DFT results

r2SCAN gives V₂B₃ (Cmcm) a √⟨u²⟩ per Cartesian component for V at 0 K of 0.034 Å and a √⟨u²⟩ per Cartesian component for B at 0 K of 0.051 Å.
r2SCAN gives HfGd₂O₅ (Pnma) a √⟨u²⟩ per Cartesian component for Gd at 0 K of 0.031 Å, a √⟨u²⟩ per Cartesian component for Hf at 0 K of 0.027 Å and a √⟨u²⟩ per Cartesian component for O at 0 K of 0.056 Å.
r2SCAN+rVV10 predicts that IrSbSe₄ (C2/m) has a √⟨u²⟩ per Cartesian component for Ir at 0 K of 0.028 Å, a √⟨u²⟩ per Cartesian component for Sb at 0 K of 0.036 Å and a √⟨u²⟩ per Cartesian component for Se at 0 K of 0.039 Å.
r2SCAN+rVV10 gives MoCu₂Se₄ (P-42m) a √⟨u²⟩ per Cartesian component for Cu at 0 K of 0.049 Å, a √⟨u²⟩ per Cartesian component for Mo at 0 K of 0.036 Å and a √⟨u²⟩ per Cartesian component for Se at 0 K of 0.045 Å.
r2SCAN+U+rVV10 gives VNICl₃ (P-1) a √⟨u²⟩ per Cartesian component for V at 0 K of 0.047 Å, a √⟨u²⟩ per Cartesian component for N at 0 K of 0.064 Å, a √⟨u²⟩ per Cartesian component for I at 0 K of 0.049 Å and a √⟨u²⟩ per Cartesian component for Cl at 0 K of 0.060 Å.
r2SCAN gives orthorhombic LaScO3 (Pnma) a √⟨u²⟩ per Cartesian component for La at 0 K of 0.034 Å, a √⟨u²⟩ per Cartesian component for Sc at 0 K of 0.039 Å and a √⟨u²⟩ per Cartesian component for O at 0 K of 0.059 Å.
r2SCAN predicts that ZnSr₂S₃ (Pnma) has a √⟨u²⟩ per Cartesian component for Sr at 0 K of 0.044 Å, a √⟨u²⟩ per Cartesian component for Zn at 0 K of 0.046 Å and a √⟨u²⟩ per Cartesian component for S at 0 K of 0.053 Å.
r2SCAN predicts that PuCsTeO₆ (Imma) has a √⟨u²⟩ per Cartesian component for Cs at 0 K of 0.056 Å, a √⟨u²⟩ per Cartesian component for Pu at 0 K of 0.026 Å, a √⟨u²⟩ per Cartesian component for Te at 0 K of 0.029 Å and a √⟨u²⟩ per Cartesian component for O at 0 K of 0.062 Å.
r2SCAN predicts that Na₂KP₃O₉ (P-1) has a √⟨u²⟩ per Cartesian component for K at 0 K of 0.066 Å, a √⟨u²⟩ per Cartesian component for Na at 0 K of 0.070 Å, a √⟨u²⟩ per Cartesian component for P at 0 K of 0.046 Å and a √⟨u²⟩ per Cartesian component for O at 0 K of 0.064 Å.
r2SCAN predicts that Sn₂Ni₂NbSc (R3m) has a √⟨u²⟩ per Cartesian component for Sc at 0 K of 0.043 Å, a √⟨u²⟩ per Cartesian component for Nb at 0 K of 0.034 Å, a √⟨u²⟩ per Cartesian component for Ni at 0 K of 0.039 Å and a √⟨u²⟩ per Cartesian component for Sn at 0 K of 0.033 Å.
r2SCAN predicts that Rb2In3 (I4/mmm) has a √⟨u²⟩ per Cartesian component for Rb at 0 K of 0.065 Å and a √⟨u²⟩ per Cartesian component for In at 0 K of 0.052 Å.
r2SCAN predicts that Sc₂S₃ (C2/m) has a √⟨u²⟩ per Cartesian component for Sc at 0 K of 0.047 Å and a √⟨u²⟩ per Cartesian component for S at 0 K of 0.050 Å.